Calculated properties

At the HSE06+D3 level, a 2D sheet of ZrSSe (Pmn21) (layer count 3) shows a cleavage energy of 0.2 J/m2.
According to PBEsol, the (100) surface of SrTeF6 (C2/m) (13.4 Å film) has a specific surface energy of 0.2 J/m2.
According to PBEsol, a neutral Te-on-Y antisite defect (5-fold site) in Y8CTe3S3 (R-3m) (30-atom supercell, elemental reference states) has a formation energy E_f of 2.1 eV.
According to HSEsol, La3Pd4Zn4 (C2/m) has a density of states N(E) averaged over approximately EF ± 0.4 eV of 0.448 states/eV per atom.
At the rMS-RPBEl level, the ScTi4Ir5(101) surface (P4/mmm) (t_film = 8.7 Å) (remark: doubtful: it includes the strain energy of another functional's geometry) shows a specific surface energy of 2.6 J/m2.
According to SevenNet-0 (machine-learned potential), Zn2CuAg (Imma) has a bulk elastic modulus of 93 GPa.
At the PBEsol level, the SrMoNiP2(100) surface (I-4m2) (t_film = 7.8 Å) shows a mean nearest-neighbour distance of 2.431 Å, a distance between the top and bottom atomic planes of the slab of 5.826 Å and a separation of the closest pair of atoms of 2.203 Å.
At the r2SCAN level, Sn incorporated on the Ga sublattice (site 3 of 6) in Ga6PAs5 (Pm) (sublattice concentration 1/12) (remark: doubtful) shows a substitutional energy of 1.6 eV.
According to HSE06, the SrAu2ZnSn(100) surface (I-4m2) (t_film = 6.6 Å) has a work function φ of 3.8 eV.
At the optB88-vdW level, the Cr2Co(110) surface (I4/mmm) (t_film = 8.5 Å) (remark: doubtful: it includes the strain energy of another functional's geometry) shows a specific surface energy of 3.5 J/m2.
According to r2SCAN, CoNi5 (P-6m2) has a formation energy of 0.0 eV atom⁻¹.
According to MACE-MPA-0 (machine-learned potential), the Ta2NbC3(001) surface (Cmcm) (t_film = 4.4 Å) has a specific surface energy of 1.9 J/m2.
At the LDA level, the Ta3Al2C(001) surface (P4132) (t_film = 5.3 Å) shows a calculated VBM–CBM gap of 0.0 eV.
According to GAM, wolframite-type MgWO4 (P2/c) has a calculated VBM–CBM gap of 3.4 eV. In the lab, it shows a band gap of 4.06 eV (wolframite, direct, optical absorption).
According to r2SCAN+SOC, BaSrCdPBi (Cmc21) (remark: doubtful: the gap is so narrow that the bands may be inverted) has a me* of 0.11 m0.
At the PBEsol level, Ag incorporated on the In sublattice in Ca8PtIn2 (P-1) (sublattice concentration 1/6) shows a density of states N(E) averaged over approximately EF ± 0.4 eV of 0.778 states/eV per atom.